DFT results

When the acid-assisted hydrolytic rupture of the Si–Cl bond in Si(SiH3)3–Cl (a cluster mimicking halogen-etched silicon) by the H3O⁺ ion in aqueous media (with 1 more explicit water and 1 M etchant, direct path bypassing any adduct) is calculated with ωB97M-V/C-PCM//B3LYP-D4 (remark: this method missed its lab check; no saddle was found, so a constrained structure stands in for it; with so few waters the separated reactants lie too high, so the etchant seems too reactive), the ΔG(separated reactants → TS, 25 °C) for concerted Si–O formation and Si–Cl cleavage is 120.3 kJ mol⁻¹.
We ran ωB97M-V/C-PCM//B3LYP-D4 on the aqueous oxidation of the Si-H bond of Si-H at a corner of a ten-atom cage cut from silicon and capped with H, as on a (111) face (a cluster model of silicon) by H2SO5 (3 extra explicit H2O, preassociated etchant at 1 mol/L, concerted oxidation) (remark: this method missed its lab check; probably too high, as this functional overestimates saddles with a long O-O bond) and found that its ΔG‡ (separated-reactant reference), Si-O and H-O formation with Si-H and O-O rupture and H transfer, 25 °C is 145.1 kJ mol⁻¹.
When oxidative attack by aqueous Cl2 on the Ge–H bond of the Ge model cluster GeH(GeH3)2-H (one-step oxidation pathway at c_etchant = 1 M, model with 3 additional explicit H₂O) is calculated with ωB97M-V/C-PCM//B3LYP-D4 (remark: this method missed its lab check; no saddle was found, so a constrained structure stands in for it), the Gibbs energy of the transition state relative to the separated reactants (Ge-Cl forms, H-O forms, Ge-H breaks, Cl-Cl breaks and H transfer, 25 °C) is 44.1 kJ/mol.
When the aqueous-phase peroxyacetic acid oxidation of the Ge-H bond in a Ge(GeH3)(SiH3)2-H cluster representing SiGe (one-step oxidation pathway at c_etchant = 1 M, model with 3 additional explicit H₂O) is calculated with ωB97M-V/SMD//B3LYP-D4 (remark: this method missed its lab check; probably too high, as this functional overestimates saddles with a long O-O bond), the ΔG(separated reactants → TS, 25 °C) for concerted formation of Ge–O and H–O and cleavage of Ge–H and O–O is 119.6 kJ mol⁻¹.
We ran LC-ωPBE-D3(BJ)/SMD//B3LYP-D4 on the Zn-O bond-breaking step in the etching of In, Ga, Zn or Sn oxide (e.g. IGZO or ITO, modeled by the Zn(OH)(H2O)2-OSn(OH)3 cluster) by aqueous OH⁻ (hydrolysis in 1 M etchant with 3 extra explicit solvent waters) (remark: this method missed its lab check; includes the metal's uptake of water; the metal may hold too few waters; forms with a further bridge, which can be much lower, were left out) and found that its Gibbs energy of the transition state relative to the separated reactants (Zn-O forms and Zn-O breaks, 25 °C) is -78.1 kJ/mol and its relative free energy of the product complex (PC) at 25 °C, with the sum of the isolated reactants set to zero is -104.6 kJ mol⁻¹.
We ran ωB97M-V/C-PCM//B3LYP-D4 on the Ti-O bond scission of TiF3-OSi(OH)3 by water in aqueous solution, as a cluster model of Ti silicate (microsolvated by 3 additional waters, hydrolysis in pure water) (remark: this method missed its lab check; no saddle was found, so a constrained structure stands in for it; includes the metal's uptake of water; the metal may hold too few waters; forms with a further bridge, which can be much lower, were left out) and found that its free energy change from the separate reactants to the Ti-O bond-breaking transition state at 25 °C is -6.1 kJ mol⁻¹.
We ran ωB97M-V/SMD//B3LYP-D4 on the aqueous oxidation of the Ge-H bond of GeH3-H by H2O2 with HF (3 further explicit waters, etchant at 1 mol/L, its parts already together, one-step oxidation) (remark: this method missed its lab check; probably too high, as this functional overestimates saddles with a long O-O bond) and found that its ΔG(separated reactants → TS, 25 °C) for concerted formation of Ge–O and H–O and cleavage of Ge–H and O–O is 154.2 kJ mol⁻¹.
When the reaction of the OH⁻ anion with TiF3–OTi(OH)3 (model compound for TiO2) that cleaves the Ti–O linkage in water (hydrolysis in 1 M etchant with 3 extra explicit solvent waters) is calculated with PBE0-D3(BJ)/SMD//B3LYP-D4 (remark: this method missed its lab check; no saddle was found, so a constrained structure stands in for it; includes the metal's uptake of water; the metal may hold too few waters; forms with a further bridge, which can be much lower, were left out), the free energy change from the separate reactants to the Ti-O bond-breaking transition state at 25 °C is -46.4 kJ mol⁻¹.